formula  functional  remark  E_seg relative to the same defect in bulk NiAl (negative = bound) [eV]
diffusion of the interstitial O along the Σ9 (221)[1-10] symmetric tilt grain boundary in CsCl-type NiAl  r²SCAN  not checked against measurements  -2.00